CuMgP (P4/nmm) was studied in hybrid DFT (HSE06), where its B_0 equals 96 GPa.